DFT results

alpha-gallium(III) nitride, Va_N–O_N complex, net spin 0 μB at charge +2 and 1 μB at charge +1, in a metastable form at charge +2 by DD-r2SCAN + one-dimensional multiphonon theory with HSE06 coupling (remark: the pair isn't bound at some charges; from an extrapolated curve; such values missed their lab check badly, and real capture can be far faster) -> direct multiphonon electron capture cross-section at 300 K, charge state +2 2.8e-14 cm²
wurtzite AlN (space group P63mc), Os on Al's site, net spin 2 μB at charge -1 and 3 μB at charge -2 by DD-r2SCAN + one-dimensional multiphonon theory with HSE06 coupling (remark: a lower electronic state was found; the carrier changes its orbital on the way; such values missed their lab check badly, and real capture can be far faster) -> direct multiphonon electron capture cross-section at 300 K, charge state -1 2.5e-17 cm²
monoclinic hafnia, Ta_Hf–N_O complex, on the O site with 3 Hf neighbours at a mean 2.08 Å, net spin 1 μB at charge +3 and 0 μB at charge +2, in a metastable form at charge +3 by HISS + one-dimensional multiphonon theory with HSE06 coupling (remark: one charge is never the lowest (negative U); the pair isn't bound at some charges; the host also self-traps holes; the repulsion is overstated; such values missed their lab check badly, and real capture can be far faster) -> direct MPE hole capture cross section at 300 K (initial charge +2) 1.8e-20 cm²
α-quartz silicon dioxide (space group #154), H_i–S_O complex, net spin 1 μB at charge 0 and 0 μB at charge -1, in a metastable form at charge 0 by r2SCAN + one-dimensional multiphonon theory with HSE06 coupling (remark: one charge is never the lowest (negative U); from an extrapolated curve; other routes probably dominate; such values missed their lab check badly, and real capture can be far faster) -> direct MPE hole capture cross section at 300 K (initial charge -1) 7.2e-21 cm²
4H-SiC (space group P63mc), Ti on Si's site next to interstitial H, on the quasi-cubic site of Si, net spin 1 μB at charge 0 and 0 μB at charge -1, in a metastable form at charge 0 by HSE06 + one-dimensional multiphonon theory (remark: one charge is never the lowest (negative U); near or past the s-wave limit, so it only shows fast capture; such values missed their lab check badly, and real capture can be far faster) -> direct MPE hole capture cross section at 300 K (initial charge -1) 2.8e-14 cm², direct MPE hole capture cross section at 150 K (initial charge -1) 4.8e-14 cm², direct MPE hole capture cross section at 450 K (initial charge -1) 2.3e-14 cm², direct multiphonon rate coefficient for hole capture at T = 300 K into the defect with initial charge q = -1 2.6e-07 cm³/s, apparent activation energy E_σ for hole capture at charge -1, from the cross-section near 300 K -0.02 eV
diamond cubic Si (space group Fd-3m), C on Si's site next to N on Si's site, net spin 1 μB at charge 0 and 0 μB at charge -1 by HSE06 + one-dimensional multiphonon theory (remark: from an extrapolated curve; other routes probably dominate; such values missed their lab check badly, and real capture can be far faster) -> direct MPE hole capture cross section at 300 K (initial charge -1) 6.8e-18 cm², direct MPE hole capture cross section at 150 K (initial charge -1) 2.1e-18 cm², direct MPE hole capture cross section at 450 K (initial charge -1) 2.5e-17 cm², direct multiphonon rate coefficient for hole capture at T = 300 K into the defect with initial charge q = -1 1.1e-10 cm³/s, apparent activation energy E_σ for hole capture at charge -1, from the cross-section near 300 K 0.07 eV
beta-Si3N4 (space group P63/m), Ti on Si's site next to interstitial H, net spin 1 μB at charge 0 and 0 μB at charge -1, in a metastable form at charge 0 by DD-r2SCAN + one-dimensional multiphonon theory with HSE06 coupling (remark: a lower electronic state was found; one vibration describes it poorly; near or past the s-wave limit, so it only shows fast capture; such values missed their lab check badly, and real capture can be far faster) -> direct multiphonon electron capture cross-section at 300 K, charge state 0 4.6e-14 cm²
rutile titania (space group #136), Re_Ti defect, net spin 2 μB at charge +1 and 3 μB at charge 0, in a metastable form at charge +1 by HISS + one-dimensional multiphonon theory with HSE06 coupling (remark: the carrier changes its orbital on the way; depends on the cell's size; the host also self-traps holes; from an extrapolated curve; such values missed their lab check badly, and real capture can be far faster) -> direct MPE hole capture cross section at 300 K (initial charge 0) 1.3e-21 cm²
InGaZnO4 (space group P2/m), Sn on Ga's site next to a vacancy of In, with its cations ordered, on the In site with 6 O neighbours at a mean 2.19 Å, net spin 2 μB at charge +2 and 1 μB at charge +1 by DD-r2SCAN + one-dimensional multiphonon theory with HSE06 coupling (remark: the same atoms are lower as another defect; from an extrapolated curve; other routes probably dominate; such values missed their lab check badly, and real capture can be far faster) -> direct multiphonon electron capture cross-section at 300 K, charge state +2 1.8e-19 cm²
HZO (HfZrO4) (space group #7), H_i–Mg_Hf complex, net spin 1 μB at charge -2 and 0 μB at charge -3 by HSE06 + one-dimensional multiphonon theory (remark: one charge is never the lowest (negative U); the pair isn't bound at some charges; one vibration describes it poorly; from an extrapolated curve; such values missed their lab check badly, and real capture can be far faster) -> direct multiphonon electron capture cross-section at 300 K, charge state -2 8.1e-22 cm², direct multiphonon electron capture cross-section at 450 K, charge state -2 4.9e-20 cm², electron capture coefficient C_n at 300 K by direct multiphonon capture, initial charge state -2 7.1e-15 cm³/s, E_a of the electron capture cross section around 300 K, defect initially in charge state -2 0.30 eV
cubic Y2O3 (space group Ia-3), Ge on Y's site, on the Y site with 6 O neighbours at a mean 2.28 Å, net spin 1 μB at charge 0 and 0 μB at charge -1 by HSE06 + one-dimensional multiphonon theory (remark: one charge is never the lowest (negative U); one vibration describes it poorly; such values missed their lab check badly, and real capture can be far faster) -> direct multiphonon electron capture cross-section at 300 K, charge state 0 4.3e-18 cm², direct multiphonon electron capture cross-section at 150 K, charge state 0 2.8e-18 cm², direct multiphonon electron capture cross-section at 450 K, charge state 0 9.1e-18 cm², electron capture coefficient C_n at 300 K by direct multiphonon capture, initial charge state 0 7e-11 cm³/s, E_a of the electron capture cross section around 300 K, defect initially in charge state 0 0.04 eV
sapphire (aluminum oxide), Va_O–Mg_Al complex, net spin 1 μB at charge 0 and 0 μB at charge -1 by r2SCAN + one-dimensional multiphonon theory with HSE06 coupling (remark: such values missed their lab check badly, and real capture can be far faster) -> direct multiphonon electron capture cross-section at 300 K, charge state 0 7.7e-18 cm²
ZnTe (space group F-43m), Sb on Zn's site, net spin 1 μB at charge 0 and 0 μB at charge -1 by r2SCAN + one-dimensional multiphonon theory with HSE06 coupling (remark: one vibration describes it poorly; such values missed their lab check badly, and real capture can be far faster) -> direct multiphonon electron capture cross-section at 300 K, charge state 0 8.2e-17 cm²
zinc-blende gallium(III) phosphide, Ga_P defect, net spin 1 μB at charge -1 and 0 μB at charge -2 by HSE06 + one-dimensional multiphonon theory (remark: other routes probably dominate; such values missed their lab check badly, and real capture can be far faster) -> direct multiphonon electron capture cross-section at 300 K, charge state -1 5.1e-23 cm², direct multiphonon electron capture cross-section at 450 K, charge state -1 2.2e-21 cm², electron capture coefficient C_n at 300 K by direct multiphonon capture, initial charge state -1 9.7e-16 cm³/s, E_a of the electron capture cross section around 300 K, defect initially in charge state -1 0.25 eV
monoclinic gallium(III) oxide, Au_Ga defect, on the Ga site with 6 O neighbours at a mean 2.00 Å, net spin 0 μB at charge 0 and 1 μB at charge -1 by HSE06 + one-dimensional multiphonon theory (remark: the host also self-traps holes; other routes probably dominate; such values missed their lab check badly, and real capture can be far faster) -> direct MPE hole capture cross section at 300 K (initial charge -1) 5.6e-22 cm², direct MPE hole capture cross section at 150 K (initial charge -1) 6.5e-23 cm², direct MPE hole capture cross section at 450 K (initial charge -1) 6.9e-21 cm², direct multiphonon rate coefficient for hole capture at T = 300 K into the defect with initial charge q = -1 3.4e-15 cm³/s, apparent activation energy E_σ for hole capture at charge -1, from the cross-section near 300 K 0.14 eV
BN (space group F-43m), B on N's site, net spin 0 μB at charge +2 and 1 μB at charge +1 by DD-r2SCAN + one-dimensional multiphonon theory with HSE06 coupling (remark: a lower electronic state was found; the spin is unsure; such values missed their lab check badly, and real capture can be far faster) -> direct MPE hole capture cross section at 300 K (initial charge +1) 1.3e-17 cm²